DFT results

[r2SCAN] AgBC4PN3 (space group #160): bulk modulus B = 36 GPa
[PBEsol] Mg8Au3Sn2 (space group Cmmm): bulk modulus B = 55 GPa
[PET-MAD-S 1.6 (machine-learned potential)] NaAlSe2 (space group C2/m): bulk modulus B = 20 GPa
[PBEsol] Na6H2Cl3F (space group Cm): bulk modulus B = 25 GPa
[PET-OMat-S (machine-learned potential)] ordered Hf0.5Zr0.5Ta0.5Nb0.5Sn (space group #5): bulk modulus B = 127 GPa
[PBEsol] Al6As5N (space group #157): bulk modulus B = 85 GPa
[PET-MAD-S 1.6 (machine-learned potential)] V4AgAuS8 (space group Cm): bulk modulus B = 69 GPa
[HSE06] ordered Ba0.5Ca0.5As0.5P0.5 (space group #156): bulk modulus B = 44 GPa